Computed values

Compound & Case & Functional & Remark & Quadrupole coupling eQVzz/h of ¹⁷O [MHz] & Net spin on the atom (in its Voronoi cell) [electrons] \\
\hline
α-Al2O3 & Ge-vacancy pair (Ge(Al)–V(Al)), charge 0, spin 1, about C1 symmetry, nucleus: O with 3 Al at 1.77 to 1.85 Å, 3.11 Å from the atom with the most spin & r2SCAN on HSE06 geometries & the ground state is unsure & -0.97 & 0.127 \\
monoclinic HfO2 & Co substitutional on Hf, charge -2, spin 3/2, about C1 symmetry, nucleus: O with 3 Hf at 2.10 to 2.19 Å and 1 Co at 2.22 Å, 2.22 Å from the atom with the most spin & r2SCAN on HSE06 geometries & - & -0.68 & 0.031 \\